Calculated properties

PBEsol gives SrCaPt2Mg (Imm2) (on the lattice of SrCaPt2Ga) a lowest optical phonon at the zone centre (negative if imaginary) of 79.10 cm⁻¹.
LDA gives tetragonal MgPt (#123) a lowest optical phonon at the zone centre (negative if imaginary) of 244.3 cm⁻¹.
r²SCAN gives tetragonal Cs$_{2}$MgH$_{4}$ (#139) a lowest optical phonon at the zone centre (negative if imaginary) of 61.44 cm⁻¹.
r²SCAN predicts that monoclinic FeNi$_{2}$S$_{4}$ (#12) (cell parameters taken from FeNi$_{2}$Se$_{4}$) has a lowest optical phonon at the zone centre (negative if imaginary) of 45.69 cm⁻¹.
SevenNet-0 (machine-learned potential) predicts that Cu3Au-type PtCu$_{3}$ ((001) plane strained biaxially by -1.2%) has a lowest optical phonon at the zone centre (negative if imaginary) of 107.6 cm⁻¹.
PBEsol gives Sc2AlN3 (P-3m1) (+1.6% biaxial strain in the (0001) plane) a lowest optical phonon at the zone centre (negative if imaginary) of 181.3 cm⁻¹, a mean lattice thermal conductivity at 300 K of 18.00 W/(m K), a lattice thermal conductivity across the c axis at 300 K of 17.96 W/(m K), a lattice thermal conductivity along the c axis at 300 K of 18.08 W/(m K) and a mean lattice thermal conductivity at 300 K with a single isotope of each element of 18.00 W/(m K).
PBEsol predicts that monoclinic CdZn$_{3}$W$_{4}$O$_{16}$ (#3) has a lowest optical phonon at the zone centre (negative if imaginary) of 69.17 cm⁻¹, a mean electronic relative permittivity of 5.327 and a long-wavelength refractive index (mean over directions) of 2.308.
PET-OMat-S (machine-learned potential) predicts that monoclinic SrZnP (#12) (cell parameters taken from CaZnP) has a lowest optical phonon at the zone centre (negative if imaginary) of 111.5 cm⁻¹.
PET-MAD-S 1.6 (machine-learned potential) predicts that tetragonal Ca$_{4}$GaP (#123) has a lowest optical phonon at the zone centre (negative if imaginary) of 60.00 cm⁻¹.
PBEsol predicts that tetragonal AgCuIn$_{2}$Te$_{4}$ (#82) (P = 4 GPa) has a lowest optical phonon at the zone centre (negative if imaginary) of 26.93 cm⁻¹.
r²SCAN gives orthorhombic V$_{3}$MoSi$_{2}$ (#65) (cell parameters taken from Ti$_{3}$MoSi$_{2}$) a lowest optical phonon at the zone centre (negative if imaginary) of 143.6 cm⁻¹.
LDA predicts that tetragonal CuH$_{2}$N (#113) (remark: doubtful: it relaxed to a cell whose proportions differ from the given one's by over 8%) has a lowest optical phonon at the zone centre (negative if imaginary) of -247.9 cm⁻¹.
PET-OMAD-S (machine-learned potential) gives Ba2La2AsP (Imma) a lowest optical phonon at the zone centre (negative if imaginary) of 53.95 cm⁻¹.
N12 predicts that Hf2CuGe (P4/mmm) has a lowest optical phonon at the zone centre (negative if imaginary) of 70.06 cm⁻¹.
LDA predicts that As4Se3 (R-3m) (at 3 GPa) has a lowest optical phonon at the zone centre (negative if imaginary) of 56.71 cm⁻¹.
r²SCAN predicts that cubic ScPdNi$_{4}$ (#216) (+3% axial strain along [110] at fixed cross-section) has a lowest optical phonon at the zone centre (negative if imaginary) of 111.7 cm⁻¹.
r²SCAN gives trigonal In$_{3}$AlP$_{2}$As$_{2}$ (#156) (uniaxially strained by -3% along [1$\bar{1}$00]) a lowest optical phonon at the zone centre (negative if imaginary) of 37.69 cm⁻¹.
PBEsol predicts that tetragonal NaLiSc$_{2}$Te$_{4}$ (#82) (cell parameters taken from NaLiGa$_{2}$Te$_{4}$) has a lowest optical phonon at the zone centre (negative if imaginary) of 21.80 cm⁻¹.
HSE06 predicts that tetragonal TaNiGa (#107) has a lowest optical phonon at the zone centre (negative if imaginary) of 140.3 cm⁻¹.
r²SCAN predicts that baddeleyite titanium dioxide ((001) plane strained biaxially by +1.5%) has a lowest optical phonon at the zone centre (negative if imaginary) of 132.0 cm⁻¹.
r²SCAN gives ScInBiO2 (I4mm) (+2.4% biaxial strain in the (001) plane, other dimensions held) a lowest optical phonon at the zone centre (negative if imaginary) of -42.95 cm⁻¹.
r²SCAN gives Cu2AlTlSe4 (I-4) a lowest optical phonon at the zone centre (negative if imaginary) of 54.41 cm⁻¹, a mean lattice thermal conductivity at 300 K of 3.382 W/(m K), a lattice thermal conductivity across the c axis at 300 K of 3.479 W/(m K), a lattice thermal conductivity along the c axis at 300 K of 3.189 W/(m K) and a mean lattice thermal conductivity at 300 K with a single isotope of each element of 3.398 W/(m K).
HSE06 gives orthorhombic MoAl (#63) a lowest optical phonon at the zone centre (negative if imaginary) of 24.88 cm⁻¹.
PBEsol predicts that trigonal BaMgCu$_{2}$P$_{2}$ (#164) ((11$\bar{2}$0) plane strained biaxially by -1%) has a lowest optical phonon at the zone centre (negative if imaginary) of 74.68 cm⁻¹.